Crystal, System, Method, "Highest occupied level of the slab (after the step, with any gaseous product gone, relative to vacuum) [eV]", "Lowest unoccupied level of the slab (after the step, with any gaseous product gone, relative to vacuum) [eV]", "Change in the cell's outward dipole (after the step, with any gaseous product gone, from the surface before the step) [e Å]"
α-cristobalite SiO₂(101) with a single-silanol surface concentration of 4.9 × 10¹⁴ cm⁻², "reaction O-AlMe(OH)* + H2O → O-Al(OH)2* + CH4 (co-reactant's ligand exchange; following O-H* + AlMe3 → O-AlMe2* + CH4 and then O-AlMe2* + H2O → O-AlMe(OH)* + CH4; the grafted Al is bonded to one O and one OH of the surface), 1.63 nm² cell", r²SCAN+rVV10, -7.56, -1.40, 0.20